formula; space group; case; functional; remark; result
Mo3Al; Pm-3n; C trapped at a vacancy of Mo; PBEsol on rescaled r2SCAN geometries; not checked against measurements; "log10 of the vacancies per host atom needed to trap half of the C (100 °C) -25.8; log10 of the vacancies per host atom needed to trap half of the C (400 °C) -14.6; log10 of the vacancies per host atom needed to trap half of the C (800 °C) -9.5"
diamond-cubic germanium; -; substitutional yttrium dopant, at the measured lattice, charge 0, spin 1/2, about C3v symmetry, nucleus: Ge with 4 Ge at 2.45 to 2.48 Å, 4.35 Å from the atom with the most spin, mean of 3 alike; PBEsol on HSE06 geometries; "this charge is never the stable one; probably depends on the cell's size; sensitive to the k-mesh"; net spin on the atom (in its Voronoi cell) 0.023 electrons
θ-TaN(0001) with a full layer of NH in the next N sites and adsorbed MoF6; -; adsorbed without dissociation, 1.12/nm²; r2SCAN+rVV10; "an idealized termination; a bond of the surface opens"; "net Bader charge on the adsorbate -1.66 e; work function change on adsorption 2.66 eV; magnitude of the adsorbate's Hirshfeld spin moment 0.99 μB"
Si vacancy near the interface in a HfO2/SiO2/Si(110) stack; -; in Si, d = 2.8 Å from interface 1 (top Si(110) face/SiO2), site CN = 4 (Si); r2SCAN; "one site in one model; one charge is only metastable; includes a wider rearrangement of the stack; not converged with the cell's size; the same calculation in HSE06 missed its lab check"; "transition level above valence band of Si (+2/+1) -0.12 eV; transition level above valence band of Si (+2/0) -0.31 eV"
CH3CH(CH3)NCHCHNC(CH3)CH3* + O* → CH3CH(CH3)NCHCNC(CH3)CH3* + OH* step on the (111) surface of Ni; -; -; rev-vdW-DF2; this method missed its lab check; activation barrier from the separately adsorbed reactants 1.02 eV
baddeleyite (zirconia); -; substitutional molybdenum impurity at the zirconium site, energetically preferred configuration in each charge state; r2SCAN; "the supercell may bias an open shell's anisotropy; not checked against measurements"; "lowest principal value of the elastic dipole (positive if it expands the crystal) (charge +1, Fermi level at the valence band top) -10.0 eV; middle principal value of the elastic dipole (positive if it expands the crystal) (charge +1, Fermi level at the valence band top) -5.8 eV; highest principal value of the elastic dipole (positive if it expands the crystal) (charge +1, Fermi level at the valence band top) -3.2 eV"
zinc-blende gallium antimonide; F-43m; substitutional gold impurity at the gallium site; HSE06; -; "distance from the Au atom to its nearest neighbour, Sb (charge 0) 2.62 Å; displacement of the Au atom from the lattice site (charge 0) 0.02 Å; distance from the Au atom to its nearest neighbour, Sb (charge -1) 2.62 Å; displacement of the Au atom from the lattice site (charge -1) 0.02 Å; distance from the Au atom to its nearest neighbour, Sb (charge -2) 2.62 Å; displacement of the Au atom from the lattice site (charge -2) 0.01 Å"
pristine surface of amorphous Al2O3; -; "surface O atom (bonded to 2 Al, and to C of the adsorbate; 0.1 Å above the adsorbate-free surface's top heavy atom) beside intact adsorbed acetylacetone (enol), at a coverage of 0.90/nm²"; HSE06 ΔSCF on r2SCAN+rVV10 geometries; "one small patch, and a learned potential made the glass; at best metastable, as a reacted form is lower"; "core-level O 1s binding energy (from the vacuum level of the adsorbate-free surface, calibrated to one measured line) 538.14 eV; core-level O 1s binding-energy shift (relative to the substrate's own line) 1.32 eV"
interstitial O near the interface of SiO2 on 4H-SiC(11-20); -; 1.4 Å into the 4H-SiC from interface 1, bonded to 2 Si at charge +2, bonded to 3 Si at charge -2; HSE06; "one site in one model; its rebonding leaves an atom further out short of a bond; the defect moves or rebonds away from this site; this method missed its lab check"; isotropic C-13 hyperfine coupling of the atom with the most spin (charge state +1) 95.9 MHz
an extra H atom in amorphous Cu60Zr40; -; in one cell, at the highest saddle of the easiest endless path, with nearby atoms Cu 1.70, Zr 2.01, Zr 2.06 Å away; r2SCAN; a learned potential made the glass; "Bader charge of H -0.64 e; rough partial volume of H 2.8 Å³; change in the cell's magnetic moment on adding H -0.17 μB; largest displacement of a host atom (one of Cu) 0.39 Å"
luzonite Ga0.75Al0.25As; -; substitutional bromine impurity at the arsenic site, ordered alloy; DD-RSH-CAM; a further charge may be stable; "highest stable charge 2 e; lowest stable charge 0.00 e"
V_O + H near the interface of a-La2O3 on a-SiO2; -; 1.8 Å from interface 1 on the amorphous La2O3 side; TASK; "one site in one model; the passivant doesn't stay bonded at the defect; includes a wider rearrangement of the stack; an unsure charge correction; the same calculation in HSE06 missed its lab check"; transition level above valence band of amorphous La2O3 (+3/+1) 2.39 eV
amorphous 4:1:1 indium-gallium-zinc oxide; -; O atom (bonded to 1 In, 1 Ga and 1 Zn at 1.82 to 2.23 Å), undefected host, quenched structure no. 7; r2SCAN with semicore states; "such values missed their lab check; a learned potential made the glass"; quadrupole coupling C_Q of ¹⁷O 5.95 MHz
amorphous-phase InGaZnO4; -; "Zn atom (neighbours O at 1.92, 1.98 and 2.14 Å; H at 1.64 Å; nearest metal Zn at 2.72 Å; 1.64 Å from the defect) at an O vacancy with one H 4.2 Å away (charge -1; as H on metal; the missing O was bonded to 2 In, 1 Ga and 1 Zn; the metals nearest to the vacant site are In at 1.6 Å, In at 2.0 Å, Zn at 2.2 Å, Ga at 3.3 Å and Ga at 3.4 Å)"; HSE06 ΔSCF on r2SCAN geometries; "not checked against measurements; a learned potential made the glass; metals trap two of the electrons, and in HSE06 such forms are almost never as stable as charge +1; without the cell's charged background, about 0.2 eV higher per unit of positive charge"; core-level Zn 2p binding-energy shift (relative to its element's mean in the defect-free film) 0.09 eV
CH3C(CH)N* → CH2C(CH)N* + H* step on the (101) face of Al/Cu-terminated θ-CuAl2; -; -; r2SCAN+rVV10//rev-vdW-DF2; "the same calculation in rev-vdW-DF2 missed its lab check; the surface itself rearranges"; activation barrier from the adsorbed reactant 1.33 eV
amorphous-phase Ga2O3; -; O atom (bonded to 3 Ga at 1.81 to 1.98 Å), undefected host, quenched structure no. 5; r2SCAN with semicore states; "such values missed their lab check; a learned potential made the glass"; quadrupole coupling C_Q of ¹⁷O 5.85 MHz
a-InGaO (In:Ga = 3:1); -; "O atom (bonded to 4 In; 2.83 Å from the defect) at an O vacancy (charge 0; the missing O was bonded to 3 In and 1 Ga; nearest metals In at 1.8 Å, In at 2.0 Å, Ga at 2.1 Å, In at 2.7 Å and Ga at 3.7 Å)"; r2SCAN; "such values missed their lab check; a learned potential made the glass; it may ionize in a larger cell"; "quadrupole coupling C_Q of ¹⁷O 2.80 MHz; field-gradient asymmetry η 0.62"
the intermediate in the aqueous cleavage of the Si-C bond of SiF3-CH2Si(OH)3 (a cluster model of SiC or SiCO) by water; -; "3 further explicit waters, in pure water, associative path; at this point: adduct"; B3LYP-D4/C-PCM; -; "Si-C distance (bond to the leaving group) 1.862 Å; Si-O distance (new bond) 1.752 Å; angle between the new bond and the bond to the leaving group 120 degrees"
AcOH-assisted H₂O cleavage of the Si-N bond of SiF3-N(SiH3)2 in water (Si₃N₄ cluster model); -; plus 3 explicit H2O, etchant conc. 1 M, proceeding associatively; LC-ωPBE-D3(BJ)/SMD//B3LYP-D4; this method missed its lab check; "Gibbs energy of the reactant complex relative to the separated reactants (25 °C) 30.2 kJ/mol; Gibbs energy of the first transition state relative to the separated reactants (Si-O forms, 25 °C) 39.0 kJ/mol; Gibbs energy of the first intermediate relative to the separated reactants (adduct, 25 °C) 2.2 kJ/mol; Gibbs energy of the second intermediate relative to the separated reactants (adduct, 25 °C) 2.7 kJ/mol; Gibbs energy of the third transition state relative to the separated reactants (H transfer, 25 °C) 18.4 kJ/mol; Gibbs energy of the third intermediate relative to the separated reactants (adduct, 25 °C) 4.4 kJ/mol"
HfSiO4; I41/amd; vanadium (V, which isn't a vacancy) on Hf's site, in its lowest form at each charge; HSE06; "the supercell may bias an open shell's anisotropy; not checked against measurements"; "lowest principal value of the elastic dipole (positive if it expands the crystal) (charge 0) -13.1 eV; middle principal value of the elastic dipole (positive if it expands the crystal) (charge 0) -10.5 eV; highest principal value of the elastic dipole (positive if it expands the crystal) (charge 0) -10.5 eV"
splitting of surface-bound AlI3 into surface-bound AlI2 and I on the Al/Ni-terminated (110) face of NiAl already carrying 7.5 adsorbed chlorine atoms per square nanometer; -; 0.94 nm² of surface per periodic cell; optB88-vdW//rev-vdW-DF2; "the same calculation in rev-vdW-DF2 missed its lab check on clean surfaces' barriers; the saddle has no imaginary mode on a rigid slab; any barrier to entering the layer is left out"; energy of the transition state relative to the gas-phase reactant -0.86 eV
an extra Ru atom in amorphous Y2O3; -; charge +4, Fermi level at mid-gap, mean over cells' lowest sites; HSE06 on r2SCAN geometries; "not checked against measurements; a learned potential made the glass; the glass settled further in some cells"; solution energy (against a free Ru atom) -2.21 eV
Ga dangling bond (backed by three N) with added NH2 near the interface of HfO2 on GaN(0001); -; at a depth of 0.7 Å in GaN, measured from interface 1 between its Ga face (0001) and HfO2; TASK; "one site in one model; one charge is only metastable; a lower structure may be missing; the passivant also bonds to other atoms; its depth differs with its charge; the same calculation in HSE06 missed its lab check"; transition level above valence band of GaN (+1/0) -0.37 eV
MgF2 (110) surface; -; "ligand transfer F* + AlCl(CH3)2 → CH3* + AlFCl(CH3), which hands CH3 to a top Mg atom (originally bonded to 5 F; already with 1 CH3 in place of as many F), simulation cell with a 1.58 nm² cross-section parallel to the surface"; ωB97M-V//r2SCAN+rVV10; "r2SCAN+rVV10 missed its lab check on barriers; no saddle was found; the ligand ends on another atom"; activation barrier (from the adsorbed state) 2.94 eV
gas-phase ligand exchange Co(Me-amd)2 + SiH2Cl2 → Co(Me-amd)Cl + SiH2ClN(C(CH3)(NCH3))(CH3); -; Me-amd: N,N'-dimethylacetamidinate; PW6B95-D3(BJ)//ωB97X-D3(BJ); "not checked against measurements; DFT didn't confirm the whole path"; transition-state enthalpy at 298 K (relative to the separated reactants, quartet path, step 2 of 2) -33.1 kJ/mol
N replacing O, plus added H, near the interface of an amorphous Al2O3 layer on amorphous InGaZnO4; -; 2.7 Å from interface 1 on the amorphous Al2O3 side; r2SCAN; "one site in one model; one charge is only metastable; the passivant doesn't stay bonded at the defect; includes a wider rearrangement of the stack; an unsure charge correction; its depth differs with its charge; the same calculation in HSE06 missed its lab check"; transition level above valence band of amorphous InGaZnO4 (+5/+4) 1.60 eV
bare β-Si3N4 (0001) surface; -; "B atom (in B2H5; bonded to 3 H and B, and to N of the surface; B-B 1.85 Å, B-surface N 1.59 Å) of reacted B2H6 (split into B2H5 (on N and Si) and H (on Si)), at a coverage of 0.67/nm²"; r2SCAN ΔSCF on r2SCAN+rVV10 geometries; "its lab check passed, but had no case like this; the surface is metastable, as it has a lower form; other products may be lower"; core-level B 1s binding energy (from the vacuum level of the adsorbate-free surface, calibrated to one measured line) 195.61 eV
Σ = 13 (510)[001] symmetrical tilt grain boundary decorated with nitrogen in face-centred cubic Cu; -; interstitial site, solute coverage 1.02 atoms/nm²; r2SCAN + Landauer transport; "this method missed its lab check on pure metals' clean boundaries; may not be converged"; "specific resistance added to the clean boundary's 0.154 fΩ m²; specific resistance 0.266 fΩ m²; mean electron reflection probability 23.1 %; Landauer conductance per area 0.8685 ×10¹⁵ S/m²"
bixbyite yttrium oxide; -; substitutional germanium impurity at the yttrium site adjacent to a substitutional germanium impurity at the yttrium site, net charge -2, two Y sites with Y–O bond lengths of 2.25–2.33 Å (×6) and 2.28 Å (×6) respectively; r2SCAN; -; "Bader charge of Y (mean over 2 atoms 4.6 Å from the defect's centre) 2.19 e; Bader charge of Y (one atom 4.8 Å from the defect's centre) 2.20 e; Bader charge of Y (one atom 4.9 Å from the defect's centre) 2.19 e"
c-SrTiO3:Cl (Pm-3m) with Cl_O on 4.17% of O sites, 2.1×10²¹ cm⁻³; -; periodic dopants in the neutral charge state, lattice vectors of the r2SCAN-relaxed undoped host, spin-orbit effects omitted; TASK on r2SCAN geometries; "not checked against measurements; forms that distort the whole host were lower"; dopant scattering potential for electrons (rms matrix element times cell volume, between states 0.80 Å⁻¹ apart and 0.09 eV from the band edge) 36 eV Å³
F-43m GaAs host with zirconium incorporated at 1.56% of the gallium lattice positions (3.4×10²⁰ cm⁻³); -; periodic dopants in the neutral charge state, lattice vectors of the r2SCAN-relaxed undoped host, spin-orbit effects omitted; TASK on r2SCAN geometries; not checked against measurements; "share of the conduction band edge on Zr 0.0 %; spin splitting of the conduction band edge (minority minus majority) 0.005 eV"
H2O2 adsorbed on the (110) face of molybdenum with an existing adlayer of 2.3 EtCp/nm²; -; 1.75 nm² of surface per periodic cell; rev-vdW-DF2; "this method missed its lab check on clean surfaces; an adsorbed state may be short-lived"; adsorption energy (negative if bound) -0.51 eV